Simulation summary

| Compound | Space group | System | Method | Remark | Result |
|---|---|---|---|---|---|
| rhombohedral Bi2Te3 | R-3m | interstitial Na | DFT-HSE06 | a lower state may be missing; this method missed its lab check | highest stable charge state 1 e; lowest stable charge state 0.00 e |
| amorphous indium-zinc oxide (5:1 In:Zn) | - | In atom (with a share of the trapped electrons; neighbours O at 2.08, 2.08 and 2.15 Å; nearest metal In at 2.97 Å; 2.36 Å from the defect) at an O vacancy holding one H (charge -1; as H on metal; the missing O was bonded to 4 In; nearest metals In at 1.7 Å, In at 2.4 Å, In at 2.4 Å, In at 2.8 Å and Zn at 3.4 Å) | DFT-r2SCAN | such values missed their lab check, which had only other elements; a learned potential made the glass; metals trap two of the electrons, and in HSE06 such forms are almost never as stable as charge +1 | C_Q(¹¹⁵In) 168 MHz; ηQ 0.47 |
| ZnTe | F-43m | Co on Zn's site, net spin 3 μB at charge 0 and 2 μB at charge -1 | DFT-HSE06 | such energies were too low in their lab check | vertical emission energy for radiative electron capture at charge state 0 0.49 eV; vertical photoionization energy for electron emission from charge state -1 0.81 eV; vertical emission energy for recombination of a valence band hole with the defect in charge state -1 1.43 eV; vertical valence-band-to-defect transition energy, initial charge 0 1.75 eV |
| Cl substituting for Si at the metastable form of the coincidence interface of C54 TiSi2(001) with N-terminated TiN(111) | - | one solute atom per 1.38 nm², matched at 7:19 surface cells, rotated by 4.2°, TiN strained by -3.1% and -3.6%, with a the shortest axis and c the longest | RPBE | not checked against measurements; an idealized interface, with no sites tried inside the TiN; the clean interface may be only metastable | ΔE_seg for the lowest-energy segregation site, bulk TiSi2 substitutional reference (negative = attractive) -1.41 eV |
| wurtzite GaN | P63mc | B on Ga's site next to Mn on Ga's site, charge +2, spin 1, about Cs symmetry, nucleus: Ga with 4 N at 1.93 to 2.03 Å, 3.19 Å from the atom with the most spin, mean of 2 alike | DD-PBE0 on HSE06 geometries | the isotropic part lacks core polarization | Fermi contact term for ⁶⁹Ga 26.6 MHz; dipolar hyperfine coupling T(⁶⁹Ga) (A∥ = A_iso + 2T) 2.09 MHz |
| tetragonal (P42/nmc) ZrO2 with Ca on 6.25% of the cation sites and Ta on 12.5% of the cation sites | - | stress-free, one quasi-random Zr26Ta4Ca2O64 cell | r2SCAN+rVV10 | - | Q_Bader(Ta), mean 3.02 e; Q_Bader(Zr), mean 2.70 e; Q_Bader(Ca), mean 1.59 e; Q_Bader(O), mean -1.33 e |
| Ti2AlN | P6_3/mmc, hexagonal | vacancy-assisted Li migration, substituting for Al, as a complex with a vacant Al site | PBEsol on r2SCAN geometries | the same calculation in r2SCAN missed its lab check | activation energy for diffusion with a frozen-in vacancy concentration 0.87 eV |
| alpha-cristobalite SiO2 (101) surface carrying 4.9 × 10¹⁴ single silanols/cm² | - | band of the umbrella of CH3 bonded to O (3 modes per cell) at the reacting site before the step O-Hf(OMe)3* → O-HfH(OMe)2* + H2C=O (earlier: Hf(OMe)4 monomer binds at O-H and loses OMe as MeOH), 1.6 nm² supercell | rev-vdW-DF2 | not checked against measurements | IIR per cell (E ⊥ surface) 1.0 km/mol |